Calculated properties

Calculations on a neutral Sb self-interstitial in Zr10AlSnSb4 [#5] (32 atoms per supercell, pure elements as reference) with LDA (remark: doubtful: it includes the strain energy of another functional's geometry) yield a formation enthalpy of 1.97 eV.
Calculations on Ta16AgAu [#12] with r2SCAN yield an average volume per atom of 17.9 A^3/atom.